DFT results

We ran r²SCAN on Mg2IrAl in P63/mmc and found that its quadrupole coupling size (Al) is 18.8 MHz and its highest NQR line (Al) is 5.65 MHz.
We ran r2SCAN+rVV10 on C6H7ClIN in Pca21 and found that its quadrupole coupling size (I) is 1869 MHz, its highest NQR line (I) is 559 MHz, its field gradient Vzz (Cl) is -1.57 ×10²¹ V/m², its field gradient's asymmetry (Cl) is 0.99, its quadrupole coupling size (Cl) is 3.10 MHz and its highest NQR line (Cl) is 1.79 MHz.
When CoCr2Se4 in C2/m is calculated with r²SCAN, the quadrupole coupling size (Cr) is 1.65 MHz and the highest NQR line (Cr) is 0.830 MHz.
We ran r²SCAN on Ca3Hf2NbN6 in C2/m and found that its quadrupole coupling size (Nb) is 7.71 MHz and its highest NQR line (Nb) is 1.28 MHz.
We ran r²SCAN on Mg2Rh5GeSi2 in P4/mbm and found that its quadrupole coupling size (Ge) is 14.3 MHz, its highest NQR line (Ge) is 2.39 MHz, its field gradient Vzz (Si) is -2.42 ×10²¹ V/m² and its field gradient's asymmetry (Si) is 0.29.
We ran r²SCAN on Ca2NiFeN2 in Pmmm and found that its quadrupole coupling size (Ni) is 10.4 MHz, its highest NQR line (Ni) is 5.23 MHz, its field gradient Vzz (Fe) is -13.5 ×10²¹ V/m² and its field gradient's asymmetry (Fe) is 0.11.
When NbV2Ru3 in Pmma is calculated with r²SCAN, the quadrupole coupling size (V) is 1.25 MHz and the highest NQR line (V) is 0.250 MHz.
We ran r²SCAN on RbCrUO6(NO3) in P21/c and found that its quadrupole coupling size (N) is 0.307 MHz and its highest NQR line (N) is 0.240 MHz.
We ran r2SCAN+rVV10 on C13H21NO4S in C2 and found that its quadrupole coupling size (S) is 6.04 MHz and its highest NQR line (S) is 3.22 MHz.
We ran r2SCAN+rVV10 on LiTlRuBr6 in P312 and found that its quadrupole coupling size (Br) is 274 MHz and its highest NQR line (Br) is 140 MHz.
We ran r²SCAN on LiCoAs in P4/nmm and found that its quadrupole coupling size (Co) is 10.0 MHz, its highest NQR line (Co) is 2.06 MHz, its field gradient Vzz (As) is -3.84 ×10²¹ V/m², its field gradient's asymmetry (As) is 0.32, its quadrupole coupling size (As) is 28.9 MHz and its highest NQR line (As) is 14.7 MHz.
When TaZn2Al in P4/mmm is calculated with r²SCAN, the quadrupole coupling size (Zn) is 18.7 MHz, the highest NQR line (Zn) is 5.59 MHz, the field gradient Vzz (Al) is 3.41 ×10²¹ V/m², the field gradient's asymmetry (Al) is 0.00, the quadrupole coupling size (Al) is 12.1 MHz and the highest NQR line (Al) is 3.63 MHz.
When BaMnPtO6 in P312 is calculated with r²SCAN, the quadrupole coupling size (Mn) is 4.48 MHz, the highest NQR line (Mn) is 1.34 MHz, the field gradient Vzz (O) is 8.25 ×10²¹ V/m², the field gradient's asymmetry (O) is 0.73, the quadrupole coupling size (O) is 5.10 MHz and the highest NQR line (O) is 1.41 MHz.
When ZrTiI6 in C2/m is calculated with r2SCAN+U+rVV10, the quadrupole coupling size (Ti) is 31.9 MHz and the highest NQR line (Ti) is 6.57 MHz.
We ran r²SCAN on Sr2ScTiO6 in C2/m and found that its quadrupole coupling size (Sc) is 1.46 MHz, its highest NQR line (Sc) is 0.308 MHz, its field gradient Vzz (Ti) is -0.21 ×10²¹ V/m², its field gradient's asymmetry (Ti) is 0.57, its quadrupole coupling size (Ti) is 1.28 MHz and its highest NQR line (Ti) is 0.265 MHz.
When K3IBrCl in P21/m is calculated with r2SCAN+rVV10, the quadrupole coupling size (Br) is 12.9 MHz, the highest NQR line (Br) is 7.14 MHz, the field gradient Vzz (Cl) is -0.77 ×10²¹ V/m², the field gradient's asymmetry (Cl) is 0.51, the quadrupole coupling size (Cl) is 1.53 MHz and the highest NQR line (Cl) is 0.797 MHz.